Crystal & Space group & Case & Functional & Remark & Result \\
\hline
MnRuNiAl & F-43m & Co substituting for Ru, 1 in 8 & DFT (PBEsol) & - & average DOS within approximately ±0.4 eV of the Fermi level 0.663 states/eV per atom; spin polarisation in the vicinity of the Fermi level 49.51 %; net spin magnetisation per cell 32.65 μ_B; largest on-site spin moment 3.090 μ_B \\
HfVBr6 & P-31m & S substituting for Br, 1 in 18 & HSE06+D3(BJ) & doubtful & calculated largest spacing between adjacent energy levels near the Fermi level 2.041 eV \\
monoclinic SnSbTe$_{3}$ & P2$_{1}$/m & - & r2SCAN+rVV10 & - & atomic volume 32.4 Å^3/atom \\
orthorhombic Zr$_{2}$PtSi$_{2}$ & Immm & - & DFT (PBEsol) & without LO-TO splitting & ω$_{max}$(Γ) 462 cm⁻¹ \\
monoclinic ordered Sn$_{0.5}$Ge$_{0.5}$Se$_{2}$ & C2/c & - & HSE12 & - & calculated band gap 1.14 eV \\
trigonal BaRuSbO$_{6}$ & P312 & neutral copper interstitial defect (Cu$_\text{i}$), 27 atoms/cell & PBE0 & - & calculated E$_{LUMO}$ − E$_{HOMO}$ 1.152 eV; net spin magnetisation per cell 8 μ_B; largest on-site spin moment 1.775 μ_B \\
La2Cu2O5 & C2/m & - & PBEsol+DMFT & doubtful: the run may have ended in a false, metastable or unconverged electronic or spin state & calculated band gap 0.00 eV \\
tetragonal LaCu$_{4}$AsP$_{2}$ & P4/nmm & neutral copper self-interstitial (Cu$_\text{i}$), 32 atoms/cell & DFT (r2SCAN) & - & largest displacement of a host atom 0.051 Å \\
tetragonal PdCoGe & P4/nmm & - & DFT (LDA) & - & average DOS within approximately ±0.4 eV of the Fermi level 0.986 states/eV per atom; spin polarisation in the vicinity of the Fermi level -41.89 %; largest on-site spin moment 0.532 μ_B \\
delafossite LaCuO2 & R-3m & Er substituting for La, 1 in 13 & hybrid DFT (HSE06) & - & net spin magnetisation per cell 3 μ_B; largest on-site spin moment 2.961 μ_B \\
tetragonal CsRbH$_{2}$Cl$_{4}$ & I422 & - & DFT (PBEsol) & doubtful & hole eff. mass (directional harmonic avg.) 1.366 mₑ \\
Ti2SbTe2 & R-3m & sheet, 2 layers & rVV10 & - & electron work function 4.89 eV \\
tetragonal SrPd$_{4}$Si$_{2}$ & P4$_{2}$/mnm & neutral vacant palladium site (Va$_\text{Pd}$), 28 atoms/cell & r2SCAN+SOC & - & average DOS within approximately ±0.4 eV of the Fermi level 0.437 states/eV per atom \\
MnBiS2 & C2/m & - & DFT (PBEsol) & - & atomic volume 19.7 Å^3/atom \\
orthorhombic Mn$_{8}$GaGe$_{3}$ & Amm2 & - & DFT (r2SCAN) & doubtful: the cell and its end members may not have kept one structure & mixing energy relative to Mn$_{2}$Ge and Mn$_{2}$Ga in the I4/mmm structure 3.824 meV/atom \\
(1 0 0)-oriented orthorhombic SrCuO$_{2}$ surface & - & t$_{film}$ = 3.6 Å & DFT (PBEsol) & doubtful & electron work function 1.46 eV \\
Mn2Ga2Sn & P-3m1 & (0001) surface, 5.0 Å film & DFT (LDA) & - & average DOS within approximately ±0.2 eV of the Fermi level 0.873 states/eV per atom; spin polarisation in the vicinity of the Fermi level -49.51 %; largest on-site spin moment 3.245 μ_B \\
monoclinic ordered In$_{0.5}$Ga$_{0.5}$S & Cm & atomically thin sheet, number of layers: 2 & rev-vdW-DF2 & - & energy of cleavage 0.42 J/m2 \\
tetragonal CdSnWO$_{6}$ & P4$_{2}$nm & neutral vacant cadmium site (Va$_\text{Cd}$), 36 atoms/cell & DFT (r2SCAN) & - & mean outward NN displacement Δr around the defect 0.066 Å; largest displacement of a host atom 0.127 Å \\
Rb2KPdF6 & I4/m & - & r2SCAN+rVV10 & - & average DOS within approximately ±0.4 eV of the Fermi level 0.285 states/eV per atom \\
tetragonal Zr$_{2}$N$_{2}$O & I4/mmm & neutral zirconium self-interstitial (Zr$_\text{i}$), vs. pure elements, 25 atoms/cell & optPBE-vdW & doubtful: it includes the strain energy of another functional's geometry & E$_{f}$ 1.82 eV \\
Sn5PbO8 & P2/m & - & DFT (PBEsol) & - & formation energy from the elements -1.29 eV per atom \\
(11$\bar{2}$0)-oriented trigonal RbGeVCl$_{6}$ surface & P312 & t$_{film}$ = 13.0 Å & DFT (LDA) & doubtful: the gap is so narrow that the bands may be crossed or inverted & calculated band gap 0.04 eV \\
orthorhombic LaCo$_{3}$Rh$_{2}$ & Cmmm & - & DFT (r2SCAN) & - & total magnetic moment per atom 1.08 μB/atom \\
hexagonal ordered Sc$_{1.5}$Al$_{0.5}$N & P6$_{3}$/mmc & arsenic substitutional on nitrogen (As$_\text{N}$), 1 out of 16 & DFT (r2SCAN) & - & energy of substitution 4.20 eV \\
NdPdGe2 & Cmcm & - & DFT (PBEsol) & - & atomic volume 20.0 Å^3/atom \\
TaW2S6 & Cm & N substituting for S (site 1 of 6), 1 in 30 & MACE-MPA-0 (machine-learned potential) & doubtful: it includes the strain energy of another functional's geometry & energy of substitution 1.72 eV \\
trigonal ordered HfSe$_{1.4}$Te$_{0.6}$ & P3m1 & - & rVV10 & - & average DOS within approximately ±0.4 eV of the Fermi level 0.230 states/eV per atom \\
WMo$_{4}$S$_{4}$Se$_{6}$ & - & arsenic substitutional on sulfur (As$_\text{S}$) (site 4 of 4) in a sheet, 25% As doping & HISS & doubtful: the k-mesh, or the interpolation on it, may be too coarse & electron work function 6.04 eV \\
orthorhombic TiNb$_{2}$V$_{2}$B$_{6}$ & Cmmm & - & DFT (LDA) & - & average DOS within approximately ±0.4 eV of the Fermi level 0.269 states/eV per atom \\
trigonal SrFeRuO$_{6}$ & P312 & - & DFT (PBEsol) & doubtful & v$_{t}$ (polycrystal) 3.004 km/s; Debye characteristic temperature from elastic data 427.6 K \\
orthorhombic HfPdAu$_{2}$ & Pmmn & - & MS0 & - & calculated band gap 0.00 eV \\